Calculated properties

We ran r2SCAN on an antimony substitutional on germanium (SbGe) (5-fold site) in orthorhombic Ca2Ir4ZnGe3 in C222, No. 21 (on 1 of 9 sublattice sites) and found that its lattice parameter a is 5.929 Å, its b is 5.926 Å, its c is 10.31 Å, its average distance from the dopant site to its 5 nearest neighbors is 2.579 Å and its ΔV_atom/V_atom is 1.571 %. When Rh6NiAl5 in Cmmm is calculated with PBEsol, the volume is 13.0 Å^3/atom. We ran HSE06 on a germanium substitutional on silicon (GeSi) in cubic Hf3SiO8 in P-43m, No. 215 (on 1 of 4 sublattice sites) and found that its lattice parameter a is 5.006 Å, its average distance from the dopant site to its 4 nearest neighbors is 1.778 Å and its ΔV_atom/V_atom is 0.593 %. We ran HSE06+D3 on a sheet of SnGeS2Se2 in Cm (2 layers) (remark: doubtful) and found that its electron effective mass m* is 0.35 m₀.